DFT results

| compound | case | functional | remark | ⁶⁷Zn quadrupolar coupling constant C_Q [MHz] |
|---|---|---|---|---|
| amorphous InGaZnO4 of low density (4.75 g/cm³) | Zn atom (bonded to 5 O; 2.93 Å from the defect) at interstitial H (charge -1; as a hydroxyl; nearest metals Zn at 2.4 Å, In at 2.5 Å, Zn at 2.5 Å, Zn at 2.9 Å and Ga at 3.1 Å) | HSE06 on r2SCAN geometries | such values missed their lab check; a learned potential made the glass; metals trap two of the electrons, and in HSE06 such forms are almost never as stable as charge +1 | -22.6 |